Calculated properties

With r²SCAN, we obtain for Dy2V2O7 [Fd-3m] (remark: only rough, in a semimetal) a ratio of the second-largest to the largest principal plasma energy of 1.
Calculations on Sc$_3$SbTe$_2$ [Immm, orthorhombic] with r2SCAN+rVV10 yield a ratio of the second-largest to the largest principal plasma energy of 0.93, a flat-surface solar absorptance of 59 %, a daylight transmittance at a film thickness of 10 nm of 51 %, a LSPR quality factor −ε′/ε″ (λ = 633 nm) of 0.00, a power reflection coefficient at 633 nm of 28 % and a 633 nm reflectivity contrast between light polarizations of 2 points.
Calculations on tsumoite (BiTe) with r²SCAN (remark: only rough, in a semimetal) yield a ratio of the second-largest to the largest principal plasma energy of 1.
Calculations on Na$_2$ZnGe$_3$ [Cm, monoclinic] with r²SCAN yield a ratio of the second-largest to the largest principal plasma energy of 0.67, a flat-surface solar absorptance of 52 %, a daylight transmittance at a film thickness of 10 nm of 22 %, a LSPR quality factor −ε′/ε″ (λ = 633 nm) of 0.00, a power reflection coefficient at 633 nm of 47 % and a 633 nm reflectivity contrast between light polarizations of 9 points.
With r2SCAN+rVV10, we obtain for Sc$_4$TeS$_2$ [R$\bar{3}$m, rhombohedral] a ratio of the second-largest to the largest principal plasma energy of 1, a flat-surface solar absorptance of 48 %, a daylight transmittance at a film thickness of 10 nm of 34 %, a LSPR quality factor −ε′/ε″ (λ = 633 nm) of 0.00, a power reflection coefficient at 633 nm of 47 % and a 633 nm reflectivity contrast between light polarizations of 10 points.
Calculations on W2N [P63/mmc] with r²SCAN yield a ratio of the second-largest to the largest principal plasma energy of 0.94, a flat-surface solar absorptance of 48 %, a daylight transmittance at a film thickness of 10 nm of 27 %, a LSPR quality factor −ε′/ε″ (λ = 633 nm) of 0.00, a power reflection coefficient at 633 nm of 49 % and a 633 nm reflectivity contrast between light polarizations of 17 points.
Calculations on TiMo$_7$ [P4/mmm, tetragonal] with r²SCAN yield a ratio of the second-largest to the largest principal plasma energy of 1, a flat-surface solar absorptance of 33 %, a daylight transmittance at a film thickness of 10 nm of 15 %, a LSPR quality factor −ε′/ε″ (λ = 633 nm) of 0.14, a power reflection coefficient at 633 nm of 63 % and a 633 nm reflectivity contrast between light polarizations of 2 points.
Calculations on SrMg2Cu9 [P63/mmc] with r²SCAN yield a ratio of the second-largest to the largest principal plasma energy of 0.64, a flat-surface solar absorptance of 23 %, a daylight transmittance at a film thickness of 10 nm of 37 %, a LSPR quality factor −ε′/ε″ (λ = 633 nm) of 1.40, a power reflection coefficient at 633 nm of 76 % and a 633 nm reflectivity contrast between light polarizations of 8 points.
Calculations on SrZnSn [P6$_3$/mmc, hexagonal] with r²SCAN (remark: only rough, in a semimetal) yield a ratio of the second-largest to the largest principal plasma energy of 1.
With r²SCAN, we obtain for 1T-PtSe$_2$ a ratio of the second-largest to the largest principal plasma energy of 1, a flat-surface solar absorptance of 43 %, a daylight transmittance at a film thickness of 10 nm of 18 %, a LSPR quality factor −ε′/ε″ (λ = 633 nm) of 0.00, a power reflection coefficient at 633 nm of 51 % and a 633 nm reflectivity contrast between light polarizations of 14 points.
With r²SCAN, we obtain for Mg$_3$TiNi$_2$ [Fd$\bar{3}$m, cubic] a ratio of the second-largest to the largest principal plasma energy of 1, a flat-surface solar absorptance of 40 %, a daylight transmittance at a film thickness of 200 nm of 0.00 %, a LSPR quality factor −ε′/ε″ (λ = 555 nm) of 0.02, a power reflection coefficient at 555 nm of 61 % and a 555 nm reflectivity contrast between light polarizations of 0 points.
Calculations on Pt$_5$B$_2$ [C2/c, monoclinic] with r²SCAN yield a ratio of the second-largest to the largest principal plasma energy of 1, a flat-surface solar absorptance of 39 %, a daylight transmittance at a film thickness of 10 nm of 26 %, a LSPR quality factor −ε′/ε″ (λ = 633 nm) of 0.24, a power reflection coefficient at 633 nm of 59 % and a 633 nm reflectivity contrast between light polarizations of 3 points.
Calculations on Re$_2$SbO$_6$ [C2/c, monoclinic] with r²SCAN yield a ratio of the second-largest to the largest principal plasma energy of 0.95, a flat-surface solar absorptance of 64 %, a daylight transmittance at a film thickness of 10 nm of 64 %, a LSPR quality factor −ε′/ε″ (λ = 633 nm) of 0.00, a power reflection coefficient at 633 nm of 26 % and a 633 nm reflectivity contrast between light polarizations of 18 points.
With r²SCAN, we obtain for Nb6Zn7 [R-3m] a ratio of the second-largest to the largest principal plasma energy of 0.79, a flat-surface solar absorptance of 40 %, a daylight transmittance at a film thickness of 200 nm of 0.00 %, a LSPR quality factor −ε′/ε″ (λ = 555 nm) of 0.13, a power reflection coefficient at 555 nm of 58 % and a 555 nm reflectivity contrast between light polarizations of 8 points.
With r²SCAN, we obtain for CaZn [Cmcm, orthorhombic] a ratio of the second-largest to the largest principal plasma energy of 0.81, a flat-surface solar absorptance of 25 %, a daylight transmittance at a film thickness of 10 nm of 47.9 %, a LSPR quality factor −ε′/ε″ (λ = 555 nm) of 1.46, a power reflection coefficient at 555 nm of 71 % and a 555 nm reflectivity contrast between light polarizations of 16 points.
Calculations on Zr$_3$Be$_2$B$_4$ [P$\bar{6}$2m, hexagonal] with r²SCAN yield a ratio of the second-largest to the largest principal plasma energy of 1, a flat-surface solar absorptance of 49 %, a daylight transmittance at a film thickness of 200 nm of 0.00 %, a LSPR quality factor −ε′/ε″ (λ = 555 nm) of 0.00, a power reflection coefficient at 555 nm of 37 % and a 555 nm reflectivity contrast between light polarizations of 8 points.
With r²SCAN, we obtain for TiTa$_3$ [Amm2, orthorhombic] a ratio of the second-largest to the largest principal plasma energy of 0.81, a flat-surface solar absorptance of 35 %, a daylight transmittance at a film thickness of 200 nm of 0.00 %, a LSPR quality factor −ε′/ε″ (λ = 555 nm) of 0.00, a power reflection coefficient at 555 nm of 44 % and a 555 nm reflectivity contrast between light polarizations of 4 points.
Calculations on BaLa$_2$O$_2$ [I4/mmm, tetragonal] with r²SCAN yield a ratio of the second-largest to the largest principal plasma energy of 1, a flat-surface solar absorptance of 64 %, a daylight transmittance at a film thickness of 200 nm of 0.00 %, a LSPR quality factor −ε′/ε″ (λ = 555 nm) of 0.02, a power reflection coefficient at 555 nm of 29 % and a 555 nm reflectivity contrast between light polarizations of 3 points.
With r²SCAN, we obtain for Fe3Pb [Pmmn] a ratio of the second-largest to the largest principal plasma energy of 0.87, a flat-surface solar absorptance of 38 %, a daylight transmittance at a film thickness of 200 nm of 0.00 %, a LSPR quality factor −ε′/ε″ (λ = 555 nm) of 0.12, a power reflection coefficient at 555 nm of 57 % and a 555 nm reflectivity contrast between light polarizations of 2 points.
Calculations on Sc$_2$Zr [C2/m, monoclinic] with r²SCAN yield a ratio of the second-largest to the largest principal plasma energy of 0.82, a flat-surface solar absorptance of 43 %, a daylight transmittance at a film thickness of 10 nm of 20 %, a LSPR quality factor −ε′/ε″ (λ = 633 nm) of 0.00, a power reflection coefficient at 633 nm of 56 % and a 633 nm reflectivity contrast between light polarizations of 5 points.
With r2SCAN+rVV10, we obtain for Ca$_3$Mg$_2$Ni$_{13}$ [R$\bar{3}$m, rhombohedral] a ratio of the second-largest to the largest principal plasma energy of 1, a flat-surface solar absorptance of 36 %, a daylight transmittance at a film thickness of 10 nm of 26 %, a LSPR quality factor −ε′/ε″ (λ = 633 nm) of 0.44, a power reflection coefficient at 633 nm of 62 % and a 633 nm reflectivity contrast between light polarizations of 4 points.
Calculations on Fe2CoB2 [Cmmm] with r²SCAN yield a ratio of the second-largest to the largest principal plasma energy of 0.94, a flat-surface solar absorptance of 42 %, a daylight transmittance at a film thickness of 10 nm of 28 %, a LSPR quality factor −ε′/ε″ (λ = 633 nm) of 0.00, a power reflection coefficient at 633 nm of 46 % and a 633 nm reflectivity contrast between light polarizations of 0 points.
Calculations on HfTa3C2 [P-3m1] with r²SCAN yield a ratio of the second-largest to the largest principal plasma energy of 1, a flat-surface solar absorptance of 45 %, a daylight transmittance at a film thickness of 10 nm of 28 %, a LSPR quality factor −ε′/ε″ (λ = 633 nm) of 0.00, a power reflection coefficient at 633 nm of 52 % and a 633 nm reflectivity contrast between light polarizations of 4 points.
Calculations on Nb$_8$Ru [Fmmm, orthorhombic] with r2SCAN+rVV10 yield a ratio of the second-largest to the largest principal plasma energy of 0.99, a flat-surface solar absorptance of 30 %, a daylight transmittance at a film thickness of 10 nm of 14 %, a LSPR quality factor −ε′/ε″ (λ = 633 nm) of 0.17, a power reflection coefficient at 633 nm of 64 % and a 633 nm reflectivity contrast between light polarizations of 3 points.